Calculated properties

With LDA, we obtain for Y₂SeS₂ (C2/m, monoclinic) (remark: doubtful: it includes the strain energy of another functional's geometry) an alloy formation enthalpy from the C2/m parent compounds Y₂Se₃ and Y₂S₃ of -2.203 meV atom⁻¹.